Simulation summary

La2Pd2Bi (P4/mbm, #127) was studied in DFT-r2SCAN, where its G equals 20 GPa and its Young's modulus equals 55 GPa.
SrAu2O2 (I41/amd) was studied in DFT-HSE06, where its calculated band-gap energy equals 2.22 eV.
Within r2SCAN+rVV10, Nd2Zn2I (P6_3/mmc, #194) (remark: 4f moments left out; the magnetic order is undecided) is found to have a magnetization M of 0.17 μ_B/atom.
The (0001) surface of AlB2 (P6/mmm, #191) was studied in DFT-r2SCAN, where its electron work function equals 4.85 eV.
Ca2Hf7O16 (R-3, #148) was studied in r2SCAN (on a learned potential's structures, which DFT didn't relax again where its forces were small, with any size correction from that potential's own relaxations), where its migration energy for vacancy-mediated O diffusion along the most favorable pathway equals 1.32 eV.
Within DFT-r2SCAN, Ti4WC4 (I4/m, #87) is found to have a B_0 of 237 GPa.
Within DFT-r2SCAN, TaNiB (Pnma, #62) is found to have a theoretical density of 12.79 g/cm3, a decomposition energy (negative if stable) of -29 meV/atom, a cohesive energy (E_coh) of 6.94 eV/atom and a D(E_F) of 0.08 per eV per atom.
Within DFT-r2SCAN, TiFe14Co26Ni4Cu2Ga16Ge (Pm, #6) (remark: the magnetic order is undecided) is found to have a maximum local moment m_max of 3.08 μB, a saturation magnetisation μ_0M_s of 1.17 T, a magnitude of the spin polarisation P at the Fermi energy of 10 % and an energy of the lowest non-ferromagnetic order relative to the ferromagnetic state of -1 meV per magnetic atom.
Within DFT-r2SCAN, the (1-11) surface of CoNi7Si8 (P-1, #2) (no spin) is found to have an E_surf of 1.91 J/m^2.
Within DFT-r2SCAN, Y5Ru3 (P6_3/mcm, #193) is found to have a G of 37 GPa and a Young's modulus of 96 GPa.
Ba2FeS4 (P2_1/m, #11) was studied in r2SCAN+rVV10, where its B_0 equals 44 GPa.
Ca2P2Se6 (R-3, #148) was studied in DFT-HSE06, where its calculated direct band gap equals 3.44 eV, its calculated electronic band gap E_g with SOC included equals 3.39 eV, its theoretical density equals 3.39 g/cm3 and its decomposition energy (negative if stable) equals 20 meV/atom.
Within r2SCAN+D4, GeSi4As (R-3m, #166) is found to have a ΔH_f of -0.01 eV/atom.
CaMn2(P2O7)2 (P1, #1) was studied in r2SCAN+U, where its ΔH_f equals -2.52 eV/atom.
Within DFT-r2SCAN, Cs3Ca2F7 (I4/mmm, #139) is found to have a B_0 of 43 GPa.
Hf5O2N5 (C2/m, #12) was studied in DFT-r2SCAN, where its magnetization M equals 0.00 μ_B/atom.